Simulation summary

Task: estimate the LDA result for titanium on the zirconium site in ZrBr3 (space group P6_3/mcm) (25% Ti) (remark: doubtful).
Answer: total spin magnetic moment of the cell 0.696 μB and largest local magnetic moment (spin contribution) 0.590 μB

Task: estimate the TPSS result for a neutral bromine vacancy defect (4-fold site) in KSn2Br5 (space group I4/mcm) (32-atom cell).
Answer: total spin magnetic moment of the cell 1 μB and largest local magnetic moment (spin contribution) 0.118 μB

Task: estimate the r2SCAN result for manganese on the zinc site in schafarzikite-type ZnSb2O4 (1 in 4).
Answer: total spin magnetic moment of the cell 5 μB and largest local magnetic moment (spin contribution) 4.145 μB

Q: What does PBE give for a neutral tellurium vacancy defect in Zn3TeO6 (space group R3) (40-atom cell)?
A: The total spin magnetic moment of the cell is 6 μB and the largest local magnetic moment (spin contribution) is 0.425 μB.

Q: What does r2SCAN give for a neutral mercury vacancy defect in FePt2Hg (space group P4/mmm) (32-atom cell) (remark: doubtful)?
A: The total spin magnetic moment of the cell is 32.13 μB.

Q: What does RPBE give for phosphorus on the oxygen site (site 6 of 6) in ordered Hf0.25Zr0.75O2 (space group Pmm2) (1 in 16) (remark: doubtful: the moment doesn't fit the electron count, so bands are partly filled on this k-mesh)?
A: The total spin magnetic moment of the cell is 0.778 μB and the largest local magnetic moment (spin contribution) is 0.189 μB.

Q: What does PBEsol+D3(BJ) give for hydrogen on the oxygen site in Ge2N2O (space group Cmc2_1) (16.7% H)?
A: The total spin magnetic moment of the cell is 0.999 μB and the largest local magnetic moment (spin contribution) is 0.175 μB.

Task: estimate the rev-vdW-DF2 result for S substituting for N (site 2 of 2) in BN (space group P-6m2) (1 in 18).
Answer: total spin magnetic moment of the cell 1 μB and largest local magnetic moment (spin contribution) 0.088 μB

Task: estimate the vdW-DF-cx result for silicon on the gallium site (next to 1 In and 3 Se) in In2Ga2Se3Te (space group P3m1) (1 in 8) (remark: doubtful).
Answer: total spin magnetic moment of the cell 0.333 μB and largest local magnetic moment (spin contribution) 0.062 μB

Q: What does r2SCAN give for nitrogen on the oxygen site (next to 2 Ti) in ordered Hf0.5Ti0.5O2 (space group Pmc2_1) (6.25% N)?
A: The total spin magnetic moment of the cell is 1 μB and the largest local magnetic moment (spin contribution) is 0.565 μB.

Q: What does r2SCAN give for arsenic on the selenium site in Mg2Zn2S3Se (space group P3m1) (1 in 4) (remark: doubtful: the moment doesn't fit the electron count, so bands are partly filled on this k-mesh)?
A: The total spin magnetic moment of the cell is 0.556 μB and the largest local magnetic moment (spin contribution) is 0.132 μB.

Task: estimate the PBEsol+D3(BJ) result for a neutral F interstitial in GeSi3O8 (space group C2) (24-atom cell).
Answer: total spin magnetic moment of the cell 1 μB and largest local magnetic moment (spin contribution) 0.519 μB

Task: estimate the PBE result for a neutral bromine vacancy defect (site 2 of 3) in CsAlBr4 (space group Pnma) (24-atom cell).
Answer: total spin magnetic moment of the cell 1 μB and largest local magnetic moment (spin contribution) 0.219 μB

Task: estimate the PBE result for aluminum on the silicon site (site 4 of 4) in GeSi2N4 (space group Pm) (1 in 8) (remark: doubtful: the moment doesn't fit the electron count, so bands are partly filled on this k-mesh).
Answer: total spin magnetic moment of the cell 0.747 μB and largest local magnetic moment (spin contribution) 0.121 μB

Task: estimate the BLYP result for oxygen on the fluorine site in BaCaF2Cl2 (space group P4mm) (1 in 8).
Answer: total spin magnetic moment of the cell 0.998 μB and largest local magnetic moment (spin contribution) 0.576 μB

Task: estimate the PW91 result for indium on the manganese site in MnCl2 (space group Ccce) (1 in 8).
Answer: total spin magnetic moment of the cell 4 μB and largest local magnetic moment (spin contribution) 4.404 μB